Simulation summary

rev-vdW-DF2 gives Ir_3 cluster on Si(100)-(2×1) with Cl on both dimer atoms, one apiece (lowest form found, including any reaction with the surface) (remark: the same calculation in r2SCAN+rVV10 missed its lab check; may include a change of the surface itself; an atom lies within the surface; it reacts with the surface, and a lower structure may well be missing) a formation energy per metal atom (reference: bulk metal) of 1.16 eV and an energy released per atom on forming the adsorbed cluster from free gas-phase atoms (positive if exothermic) of 6.55 eV.

r²SCAN+rVV10 predicts that Ir_5 cluster on the clean RuO2(110) surface (lowest form found, unreacted with the surface) (remark: this method missed its lab check; the slab's magnetism may be an artefact) has a formation energy per metal atom (reference: bulk metal) of 1.79 eV and an energy released per atom on forming the adsorbed cluster from free gas-phase atoms (positive if exothermic) of 5.78 eV.

r²SCAN+rVV10 gives tantalum cluster (n = 4) on a bare monoclinic-phase HfO2(-111) substrate (lowest form found, unreacted with the surface) (remark: this method missed its lab check) a formation energy per metal atom (reference: bulk metal) of 2.54 eV and an energy released per atom on forming the adsorbed cluster from free gas-phase atoms (positive if exothermic) of 5.76 eV.

rev-vdW-DF2 gives a 6-atom W cluster on monolayer 1T-PtSe2 (lowest form found, unreacted with the surface) (remark: the same calculation in r2SCAN+rVV10 missed its lab check; a larger cell may hold a lower, longer shape; rests on an intact structure that is metastable against reacting with the surface) a formation energy per metal atom (reference: bulk metal) of 2.82 eV, an energy released per atom on forming the adsorbed cluster from free gas-phase atoms (positive if exothermic) of 5.91 eV, an energy cost of dividing into two surface-bound clusters with 4 and 2 atoms of 5.88 eV and an energy cost of dividing into two surface-bound clusters with 3 and 3 atoms of 5.50 eV.

rev-vdW-DF2 predicts that Rh_3 on bare Ge(100)-p(2×2) featuring buckled surface dimers, no passivation (lowest form found, including any reaction with the surface) (remark: the same calculation in r2SCAN+rVV10 missed its lab check; may include a change of the surface itself; an atom lies within the surface; it reacts with the surface, and a lower structure may well be missing) has a formation energy per metal atom (reference: bulk metal) of 0.13 eV and an energy released per atom on forming the adsorbed cluster from free gas-phase atoms (positive if exothermic) of 5.98 eV.

DFT-PBEsol gives a 3-atom Rh cluster on α-cristobalite SiO2(101) with 4.9 Si-CH3 per nm² (lowest form found, unreacted with the surface) (remark: the same calculation in r2SCAN+rVV10 missed its lab check; rests on an intact structure that is metastable against reacting with the surface) a formation energy per metal atom (reference: bulk metal) of 3.60 eV and an energy released per atom on forming the adsorbed cluster from free gas-phase atoms (positive if exothermic) of 3.07 eV.

RPBE gives Pt_6 on TiN(111):O, with O in all sites of the next N layer (lowest form found, unreacted with the surface) (remark: the same calculation in r2SCAN+rVV10 missed its lab check; a larger cell may hold a lower, longer shape; rests on an intact structure that is metastable against reacting with the surface; an idealized termination) a formation energy per metal atom (reference: bulk metal) of 1.69 eV, an energy released per atom on forming the adsorbed cluster from free gas-phase atoms (positive if exothermic) of 3.14 eV, an energy cost of dividing into two surface-bound clusters with 4 and 2 atoms of 3.83 eV and an energy cost of dividing into two surface-bound clusters with 3 and 3 atoms of 3.28 eV.

RPBE gives a 6-atom Pd cluster on bare β-Mo2N(001) (lowest form found, unreacted with the surface) (remark: the same calculation in r2SCAN+rVV10 missed its lab check; this method wrongly makes the bulk metal magnetic) a formation energy per metal atom (reference: bulk metal) of -0.07 eV.

rev-vdW-DF2 predicts that a 3-atom Co cluster on Si0.5Ge0.5(100)-(2×1), with one H on each dimer atom (lowest form found, including any reaction with the surface) (remark: the same calculation in r2SCAN+rVV10 missed its lab check; an atom lies within the surface; it reacts with the surface, and a lower structure may well be missing; its magnetic state differs between methods) has a formation energy per metal atom (reference: bulk metal) of 1.14 eV and an energy released per atom on forming the adsorbed cluster from free gas-phase atoms (positive if exothermic) of 4.03 eV.

r²SCAN+rVV10 gives Co_5 cluster on the clean TaC(100) surface (lowest form found, unreacted with the surface) (remark: this method missed its lab check; a larger cell may hold a lower, longer shape; the reference is hcp Co, though this method puts fcc lower) a formation energy per metal atom (reference: bulk metal) of 0.92 eV.

r²SCAN+rVV10 predicts that an adsorbed rhenium cluster of 5 atoms on single-layer WSe2 (lowest form found, unreacted with the surface) (remark: this method missed its lab check) has a formation energy per metal atom (reference: bulk metal) of 3.82 eV and an energy released per atom on forming the adsorbed cluster from free gas-phase atoms (positive if exothermic) of 4.14 eV.

rev-vdW-DF2 gives cluster of 4 W atoms on freestanding single-layer MoS2 with one S vacancy per 16 top-layer S sites (lowest form found, unreacted with the surface) (remark: the same calculation in r2SCAN+rVV10 missed its lab check; rests on an intact structure that is metastable against reacting with the surface) a formation energy per metal atom (reference: bulk metal) of 2.84 eV and an energy released per atom on forming the adsorbed cluster from free gas-phase atoms (positive if exothermic) of 5.89 eV.

r²SCAN+rVV10 predicts that Ir6/Pt(111) (lowest form found, unreacted with the surface) (remark: this method missed its lab check; the program warned about an electronic state) has a formation energy per metal atom (reference: bulk metal) of 1.40 eV, an energy released per atom on forming the adsorbed cluster from free gas-phase atoms (positive if exothermic) of 6.17 eV, an energy cost of dividing into two surface-bound clusters with 4 and 2 atoms of 2.26 eV and an energy cost of dividing into two surface-bound clusters with 3 and 3 atoms of 2.46 eV.

RPBE gives Pd3/Ru(0001) (lowest form found, unreacted with the surface) (remark: the same calculation in r2SCAN+rVV10 missed its lab check; this method wrongly makes the bulk metal magnetic) a formation energy per metal atom (reference: bulk metal) of -0.11 eV.

r²SCAN+rVV10 gives an adsorbed platinum cluster of 3 atoms on clean distorted cubic TaN(100) (lowest form found, unreacted with the surface) (remark: this method missed its lab check; the slab's magnetism may be an artefact; a soft, vacancy-free slab, unlike the real crystal) a formation energy per metal atom (reference: bulk metal) of 0.53 eV and an energy released per atom on forming the adsorbed cluster from free gas-phase atoms (positive if exothermic) of 5.58 eV.

r²SCAN+rVV10 gives an adsorbed cobalt cluster of 6 atoms on single-layer MoSe2 (lowest form found, unreacted with the surface) (remark: this method missed its lab check; the reference is hcp Co, though this method puts fcc lower) a formation energy per metal atom (reference: bulk metal) of 2.04 eV.

RPBE gives Pd4/Cu(100) (lowest form found, unreacted with the surface) (remark: the same calculation in r2SCAN+rVV10 missed its lab check; a larger cell may hold a lower, longer shape; this method wrongly makes the bulk metal magnetic) a formation energy per metal atom (reference: bulk metal) of 0.07 eV.

rev-vdW-DF2 predicts that an adsorbed tungsten cluster of 2 atoms on single-layer MoTe2 (lowest form found, unreacted with the surface) (remark: the same calculation in r2SCAN+rVV10 missed its lab check; rests on an intact structure that is metastable against reacting with the surface) has a formation energy per metal atom (reference: bulk metal) of 5.13 eV and an energy released per atom on forming the adsorbed cluster from free gas-phase atoms (positive if exothermic) of 3.60 eV.

r²SCAN+rVV10 gives Ir_3 cluster on the clean InP(110) surface (lowest form found, including any reaction with the surface) (remark: this method missed its lab check; may include a change of the surface itself; an atom lies within the surface; it reacts with the surface, and a lower structure may well be missing) a formation energy per metal atom (reference: bulk metal) of 0.88 eV and an energy released per atom on forming the adsorbed cluster from free gas-phase atoms (positive if exothermic) of 6.70 eV.